DFT results

Crystal; Symmetry; Case; Method; Remark; Computed band-gap energy [eV]; measured
rhombohedral ordered Mg0.2Hg0.6Zn0.2Te; R3m; +2.4% [11-20] uniaxial strain; GGA-PBEsol; doubtful: the gap is so narrow that the bands may be crossed or inverted; 0.1; -
B2 VRu; Pm-3m; +3% uniaxial strain along [111]; GW (G₀W₀@PBEsol); -; 0.0; unstrained VRu (CsCl type, Pm-3m): band gap = 0 eV (a metal, no gap)
tetragonal AgRhMg4; P4/mmm; under 3 GPa; HSE; -; 0.0; -
rhombohedral Cd5Mg2Se2Te5; R3m; -; HSE; -; 1.3; -
cubic AgAuMg2; Fm-3m; initially I4/mmm; OFR2; -; 0.0; -
HgF2; Pnma; -; HSE; -; 2.7; -
CdPb2S3; Immm; +0.8% biaxial strain in the (001) plane; evGW0@r2SCAN; -; 1.3; -
monoclinic BiSbSe3; P2/m; -; M06-SX; -; 0.7; -
tetragonal Ni2WTi3; P4/mmm; -; HISS; -; 0.0; -
rhombohedral ordered In0.4Al0.6N; R3m; under 5 GPa; GW (G₀W₀@HSE06); -; 2.6; -
monoclinic Hg3TeS2; C2; at the lattice parameters of Cd3TeS2; HSE; -; 1.5; -
wurtzite aluminum antimonide; -; -0.75% (0001) biaxial strain; DD-r2SCANH; -; 1.7; unstrained AlSb (F-43m): band gap = 1.65 eV (300 K)